ωB97M-V//ωB97X-D3(BJ) gives the gas-phase dissociative electron attachment e⁻ + Si(nPr)Cl3 → SiCl3⁻ + nPr (remark: not checked against measurements) a 0 K thermochemical threshold energy of 0.93 eV.
B2GP-PLYP-D3(BJ)//ωB97X-D3(BJ) gives electron-impact ion-pair formation from gas-phase TiCl3(NC4H8) giving TiCl2(NC4H8)⁺ and Cl⁻ (ligand: pyrrolidino) (remark: not checked against measurements) a 0 K thermochemical threshold energy of 8.01 eV.
B2GP-PLYP-D3(BJ)//ωB97X-D3(BJ) gives dissociative electron capture by gaseous SnH3F to give SnH3⁻ and atomic fluorine (remark: not checked against measurements) a 0 K thermochemical threshold energy of 3.18 eV.
CCSD(T)//ωB97X-D3(BJ) predicts that MnBr(g) + e⁻ → Mn(g) + Br⁻(g) (remark: not checked against measurements) has a 0 K thermochemical threshold energy of -0.39 eV.
CCSD(T)//ωB97X-D3(BJ) gives the gas-phase dissociative electron attachment e⁻ + CF3C≡CF → C3F3 + F⁻ (parent molecule: tetrafluoropropyne) (remark: not checked against measurements) a 0 K thermochemical threshold energy of 1.67 eV.
r2SCAN-D4//ωB97X-D3(BJ) predicts that dissociative electron capture by gaseous Sc(SiH3)Cl2 to give Sc(SiH3)Cl⁻ and atomic chlorine (remark: not checked against measurements) has a 0 K thermochemical threshold energy of 3.86 eV.
r2SCAN-D4//ωB97X-D3(BJ) predicts that the gas-phase ion-pair formation e⁻ + ZrCl(OMe) → ZrCl⁺ + OCH3⁻ + e⁻ (remark: not checked against measurements; a ground state's spin is unsure) has a 0 K thermochemical threshold energy of 10.27 eV.
B2GP-PLYP-D3(BJ)//ωB97X-D3(BJ) predicts that the gas-phase dissociative ionization e⁻ + Fe(C4H6)(CO)2 → Fe(CO)2 + 1,3-C4H6⁺ + 2 e⁻ (ligand: butadiene) (remark: not checked against measurements; a ground state's spin is unsure; spin-contaminated) has a 0 K thermochemical threshold energy of 10.30 eV.
B2GP-PLYP-D3(BJ)//ωB97X-D3(BJ) gives the fragmentation of gaseous In(CF3) into In⁻ and CF3 upon electron attachment (remark: not checked against measurements; an atom's spin-orbit lowering may be too small) a 0 K thermochemical threshold energy of 2.20 eV.
PBE0-D3(BJ)//ωB97X-D3(BJ) gives the gas-phase dissociative electron attachment e⁻ + Ta(vinyl)F4 → Ta(vinyl)F3 + F⁻ (remark: not checked against measurements) a 0 K thermochemical threshold energy of 2.72 eV.
PBE0-D3(BJ)//ωB97X-D3(BJ) predicts that O⁻ formation via the gas-phase ion-pair process ZrO + e → O⁻ + Zr⁺ + e (remark: not checked against measurements; a ground state's spin is unsure; an atom's spin-orbit lowering may be too small) has a 0 K thermochemical threshold energy of 12.71 eV.
PBE0-D3(BJ)//ωB97X-D3(BJ) gives the gas-phase dissociative ionization e⁻ + BH2(vinyl) → BH2 + C2H3⁺ + 2 e⁻ (remark: not checked against measurements) a 0 K thermochemical threshold energy of 13.61 eV.